First-principles data

compound, system, functional, remark, ⁶⁷Zn C_Q [MHz], electric field gradient asymmetry parameter
InGaZnO₄ in a low-density amorphous state at 5.24 g/cm³, "Zn atom (bonded to 4 O; 3.37 Å from the defect) at an O vacancy holding one H (charge +1; as H on metal; the missing O was bonded to 2 Ga and 1 Zn; nearest metals Ga at 1.7 Å, Ga at 1.8 Å, Zn at 3.4 Å, Ga at 3.9 Å and In at 3.9 Å)", r²SCAN, such values missed their lab check; a learned potential made the glass, 22.5, 0.62